First-principles data

r2SCAN meta-GGA predicts that intermetallic MgZrAg2 (space group Fm-3m, no. 225) has an ωp of 4.24 eV, a root-mean-square Fermi velocity of 5.59 ×10⁵ m/s and a ρ0 × λ of 16.0 ×10⁻¹⁶ Ω m².